Simulation summary

Y2Au2Sn [P42/mnm] | r2SCAN, with independent particles | film's extinction coefficient k at 193 nm 1.71 | film's refractive index n at 193 nm 1.49 | thickness for an optical density of 3 at 193 nm 64 nm
half-Heusler TiNiSn [F-43m] | r2SCAN+rVV10 with the gap of HSE06, with independent particles | film's extinction coefficient k at 193 nm 2.33 | film's refractive index n at 193 nm 1.93